{"formula": "thermal ALD of CoSi₂ on Si-terminated CoSi₂(111) using CoCl₂ and then SiH₃N(CH₃)₂", "case": "doses: 10 Pa for 2 s then 100 Pa for 10 s, with 5 s purges", "xc": "a mean-field microkinetic model on r2SCAN+rVV10//rev-vdW-DF2 (worse than guessing on published processes)", "remark": "this model missed its lab check; growth from the precursor alone may be false; some by-products' volatility is assumed; saturation is unsure, as dense layers rebuild the surface; self-limited growth, with solid C favoured; the amount may depend on the film's assumed reach", "net Co growth per cycle at 300 °C [atoms/nm²]": 26, "net Si growth per cycle at 300 °C [atoms/nm²]": 52, "net Co growth per cycle at 400 °C [atoms/nm²]": 26, "net Si growth per cycle at 400 °C [atoms/nm²]": 52}
{"formula": "thermal AB-cycle ALD of CoSi (A = Co(CH₂CHCH₂)(CO)₃, B = SiH₃N(CH₃)₂) on Co/Si-terminated CoSi(100)", "case": "doses: 10 Pa for 2 s then 100 Pa for 10 s, with 5 s purges", "xc": "a mean-field microkinetic model on RPBE//rev-vdW-DF2 (worse than guessing on published processes)", "remark": "this model missed its lab check; growth from the precursor alone may be false; the model has no sink for the precursor's carbon, so any that stays limits growth; unlimited, CVD-like growth from an endless supply of gas, off the film's composition", "net Co growth per cycle at 300 °C [atoms/nm²]": 0.29, "net Si growth per cycle at 300 °C [atoms/nm²]": 0.58}